DFT results

Compound & Symmetry & Method & Volume-normalised absorption cross-section of a small spherical particle in water over 400–700 nm [μm²/μm³] & Volume-normalised absorption cross-section of a small spherical particle in water over 700–1350 nm [μm²/μm³] \\
\hline
CaCu$_{2}$Si$_{2}$ & I4/mmm & r2SCAN meta-GGA & 20 & 9.0 \\
RaInSb & Pnma & r²SCAN+rVV10 & 12 & 4.2 \\
RhPd$_{4}$Cu$_{5}$ & P4/mmm & r2SCAN meta-GGA & 17 & 5.0 \\
CaCu2 & Imma & r2SCAN meta-GGA & 25 & 5.7 \\